With DFT-r2SCAN, we obtain for K6Hg2O (space group Fm-3m) an electrons per atom (filled shells, K 3p) of 5.9, a band centre from the Fermi level (filled shells, K 3p) of -15.45 eV, an electrons per atom (filled shells, Hg 5d) of 10, a band centre from the Fermi level (filled shells, Hg 5d) of -7.55 eV, an electrons per atom (filled shells, O 2p) of 5.4 and a band centre from the Fermi level (filled shells, O 2p) of -1.94 eV. With r2SCAN+rVV10, we obtain for stannite Cu2CdSiTe4 an electrons per atom (filled shells, Cu 3d) of 9.8, a band centre from the valence band top (filled shells, Cu 3d) of -2.32 eV, an electrons per atom (filled shells, Cd 4d) of 10, a band centre from the valence band top (filled shells, Cd 4d) of -9.11 eV, an electrons per atom (filled shells, Si 3p) of 2.5 and an electrons per atom (filled shells, Te 5s) of 1.8. With DFT-r2SCAN, we obtain for KRh2As2 (space group I4/mmm) an electrons per atom (filled shells, As 4p) of 3.6 and a band centre from the Fermi level (filled shells, As 4p) of -4.21 eV. Calculations on D1a WNi4 with DFT-r2SCAN yield an electrons per atom (filled shells, W 5d) of 5.1, a band centre from the Fermi level (filled shells, W 5d) of -3.51 eV, an electrons per atom (filled shells, Ni 3d) of 8.8 and a band centre from the Fermi level (filled shells, Ni 3d) of -2.09 eV.